Simulation summary

With GGA-PBEsol, we obtain for trigonal AgGaSeTe (P3m1, No. 156) an a of 3.841 Å, a length of lattice vector c of 6.877 Å, a volumetric mass density of 7.262 g/cm3, a mean nearest-neighbour distance of 2.754 Å, a d_min(Ag–first shell) of 2.808 Å and a longest center-to-vertex distance in the Ag coordination polyhedron of 3.207 Å.
Calculations on monoclinic TaPtSe₄ (P2/m, No. 10) (at a pressure of 6 GPa) with PBE+D3(BJ) yield an a of 5.423 Å, a cell parameter along the b axis of 3.557 Å, a length of lattice vector c of 6.086 Å, a volumetric mass density of 9.788 g/cm3 and a mean nearest-neighbour distance of 2.537 Å.
With DFT-LDA, we obtain for cubic MgMn₂S₄ (Fd-3m, No. 227) an a of 9.758 Å, a volumetric mass density of 3.752 g/cm3 and a mean nearest-neighbour distance of 2.310 Å.
With PBE+D3(BJ), we obtain for hexagonal ordered In₀.₅Ga₀.₅S (P-6m2, No. 187) an a of 3.729 Å, a length of lattice vector c of 15.79 Å, a volumetric mass density of 4.342 g/cm3 and a mean nearest-neighbour distance of 2.441 Å.
Calculations on GeSiC2 (P-6m2) (-0.75% biaxial strain in the (0001) plane) with PBE+D3(BJ) yield an a of 3.137 Å, a length of lattice vector c of 6.690 Å, a volumetric mass density of 3.632 g/cm3, a mean nearest-neighbour distance of 1.811 Å, a d_min(Ge–first shell) of 1.811 Å and a longest center-to-vertex distance in the Ge coordination polyhedron of 1.811 Å.
With r2SCAN meta-GGA, we obtain for hexagonal Cs₆CuAgO₂ (P-6m2, No. 187) (-0.5% (0001) biaxial strain) an a of 8.001 Å, a length of lattice vector c of 7.187 Å, a volumetric mass density of 4.171 g/cm3, a mean nearest-neighbour distance of 3.060 Å, a d_min(O–first shell) of 2.824 Å and a longest center-to-vertex distance in the O coordination polyhedron of 2.825 Å.
With GGA-PBE, we obtain for hexagonal SrAu₂ (P6/mmm, No. 191) (-0.5% (0001) biaxial strain) an a of 4.776 Å, a length of lattice vector c of 3.961 Å, a volumetric mass density of 10.22 g/cm3, a mean nearest-neighbour distance of 2.970 Å, a d_min(Au–first shell) of 2.757 Å and a longest center-to-vertex distance in the Au coordination polyhedron of 2.757 Å.
With PBE+U, we obtain for MnSb2FeO6 (C2/c) an a of 9.816 Å, a cell parameter along the b axis of 5.669 Å, a length of lattice vector c of 10.04 Å and an interaxial angle β in the conventional cell of 111.7 °.
Calculations on monoclinic Sc₅InN₆ (P2/m, No. 10) (uniaxial strain ε = +2% along [010]) with GGA-PBE yield an a of 5.541 Å, a cell parameter along the b axis of 3.283 Å, a length of lattice vector c of 7.839 Å, a volumetric mass density of 4.933 g/cm3, a mean nearest-neighbour distance of 2.242 Å and a d_min(N–first shell) of 2.203 Å.
With r2SCAN meta-GGA, we obtain for orthorhombic Sr₂HfTiO₆ (Pmm2, No. 25) (+3% (001) biaxial strain) an a of 4.147 Å, a cell parameter along the b axis of 8.210 Å, a length of lattice vector c of 3.989 Å, a volumetric mass density of 6.084 g/cm3, a mean nearest-neighbour distance of 2.128 Å and a d_min(Sr–first shell) of 2.739 Å.
Calculations on monoclinic Sn₂CGe (Pm, No. 6) (at a pressure of 12 GPa) with GGA-PBEsol yield an a of 5.891 Å, a cell parameter along the b axis of 2.756 Å, a length of lattice vector c of 8.374 Å, a volumetric mass density of 7.976 g/cm3, a mean nearest-neighbour distance of 2.163 Å and a d_min(Ge–first shell) of 2.052 Å.
Calculations on ZrTiSe4 (P2/m) (+1.5% biaxial strain in the (100) plane) with PBE+D3(BJ) yield an a of 5.884 Å, a cell parameter along the b axis of 3.667 Å, a length of lattice vector c of 6.359 Å, a volumetric mass density of 5.506 g/cm3, a mean nearest-neighbour distance of 2.596 Å and a d_min(Zr–first shell) of 2.674 Å.